Computed values

DFT-r2SCAN predicts that Ni2Co3Ru5 in Amm2 (Amm2 order with 60% unlike pairs) has a net moment of 0.74 μB/atom.